DFT results

| Formula | Space group | System | Method | Remark | Surface energy γ [J/m²] |
|---|---|---|---|---|---|
| HfTi2N2 | Immm | (010) surface, 6.1 Å film | HSE12s+SOC | doubtful: it includes the strain energy of another functional's geometry | 2.0 |
| TlAlPo$_{2}$(101) surface | I4/mcm, No. 140 | 10.7 Å film | DFT (PBEsol) | - | 0.4 |
| AuAsTe4 | C2/m | (010) surface, 4.2 Å film | r2SCAN meta-GGA | - | 0.2 |
| Ca4AuAgN2 | Amm2 | (010) surface, 8.8 Å film | SevenNet-l3i5+D3(BJ) (machine-learned potential) | - | 1.2 |
| Ag3Sn | I4/mmm | (100) surface, 4.2 Å film | r2SCAN+D3(BJ)-ATM | - | 1.0 |
| Sc$_{3}$RhNi$_{2}$(110) surface | P4/mmm, No. 123 | 8.9 Å film | HSE06 hybrid DFT | doubtful: it includes the strain energy of another functional's geometry | 1.5 |
| SrRh2Ga2 | I4/mmm | (100) surface, 8.6 Å film | r2SCAN meta-GGA | - | 1.4 |
| VMo3Ga2C2 | P3m1 | (11-20) surface, 6.0 Å film | DFT-LDA | doubtful: it includes the strain energy of another functional's geometry | 2.8 |
| Mg$_{2}$CdS$_{2}$Se(010) surface | Cmc2$_{1}$, No. 36 | 3.6 Å film | DFT (PBEsol) | - | 0.4 |
| LuRhSn | P-62m | (10-10) surface, 6.5 Å film | r2SCAN meta-GGA | - | 1.5 |
| V$_{8}$Ru(110) surface | I4/mmm, No. 139 | 18.8 Å film | DFT (PBEsol) | - | 3.0 |
| SrSnO3 | Cmcm | (110) surface, 6.1 Å film | AM05 | doubtful: it includes the strain energy of another functional's geometry | 1.1 |
| YSc$_{2}$Ni$_{3}$(110) surface | P4/mmm, No. 123 | 9.0 Å film | HSE06 hybrid DFT | doubtful: it includes the strain energy of another functional's geometry | 1.2 |
| La2Ni3 | Cmce | (110) surface, 4.4 Å film | PET-OMat-S (machine-learned potential) | - | 0.7 |
| PtPdNi$_{2}$(11-20) surface | R3m, No. 160 | 4.0 Å film | SevenNet-0 (machine-learned potential) | - | 2.0 |
| Sc$_{4}$PtAu$_{2}$Zn(11-20) surface | R-3m, No. 166 | 7.0 Å film | r2SCAN+SOC | doubtful: it includes the strain energy of another functional's geometry | 1.3 |
| Cu2CdSiS2Se2 | Fmm2 | (110) surface, 13.9 Å film | DFT (PBEsol) | - | 0.6 |
| ZrTiCu(100) surface | P4/nmm, No. 129 | 6.1 Å film | r2SCAN meta-GGA | - | 2.1 |
| FrPbSb(110) surface | C2/m, No. 12 | 8.6 Å film | HSE06 hybrid DFT | doubtful: it includes the strain energy of another functional's geometry | 0.2 |
| Cs$_{2}$PbCl$_{2}$At$_{2}$(100) surface | I4/mmm, No. 139 | 14.1 Å film | DFT-LDA | doubtful: it includes the strain energy of another functional's geometry | 0.2 |
| NiAlNO(100) surface | P4/nmm, No. 129 | 7.1 Å film | DFT (PBEsol) | - | 0.9 |
| orthorhombic MnNiGe(010) surface | - | 3.6 Å film | PET-OMat-S (machine-learned potential) | - | 1.5 |
| Ba$_{4}$SrAu(010) surface | P2$_{1}$/m, No. 11 | 8.4 Å film | r2SCAN+D3(BJ)-ATM | - | 0.4 |
| CoAgAl$_{2}$(11-20) surface | P-3m1, No. 164 | 8.5 Å film | DFT (PBEsol) | - | 1.6 |